LiGe (lithium germanide) (I41/amd, tetragonal); r2SCAN; hyperbolic bandwidth 0.00 eV; CIELAB chroma 0.00; color coordinate L* 81; a* value 0.00; yellowness (b*) 0.00; minimum ħω_p over polarizations 5.46 eV
rock-salt zinc monoxide; evGW0 from r²SCAN; Eg^dir (evGW₀) 4.49 eV [experiment: ZnO (P63mc): band gap = 3.3 eV (298 K)]
rhombohedral caesium lead fluoride; a fit to the RPA's screening (on r²SCAN's bands); range-separation parameter of the model dielectric function 1.25 Å⁻¹
NaInPb6 intermetallic (P-6m2, hexagonal); r²SCAN with the coupling to phonons; Sommerfeld constant γ from r2SCAN 23.01 mJ/(mol K²)